Calculated properties

Compound, System, Method, Remark, Result
methylated amorphous SiO2 with 2.8 Si-CH3/nm² and 1.4 OH/nm² (model of SiOCH), "reaction O-H* + Si(nPr)Cl3 → O-Si(nPr)Cl2* + HCl (Si(nPr)Cl3 = trichloro(propyl)silane), in-plane cell area 1.45 nm²", r2SCAN+rVV10, one patch of a glass that a learned potential made; the slab may have a lower form, partial charge of the reacting O atom at the transition state from Bader analysis -1.52 e; partial charge of the reacting H atom at the transition state from Bader analysis 0.64 e; partial charge of the reacting Si atom at the transition state from Bader analysis 2.96 e; partial charge of the reacting Cl atom at the transition state from Bader analysis -0.76 e
amorphous Al2O3 with 7.2 OH per nm², "reaction O-H* + MoO2Cl2 → O-MoO2Cl* + HCl at a full inhibitor layer of pyridine (bound by pyridine → pyridine*; 0.9 per nm²), 1.11 nm² cell", r2SCAN+rVV10, one patch of a glass that a learned potential made; the slab has a lower form, partial charge of the reacting O atom at the transition state from Bader analysis -1.29 e; partial charge of the reacting H atom at the transition state from Bader analysis 0.52 e; partial charge of the reacting Mo atom at the transition state from Bader analysis 2.58 e; partial charge of the reacting Cl atom at the transition state from Bader analysis -0.61 e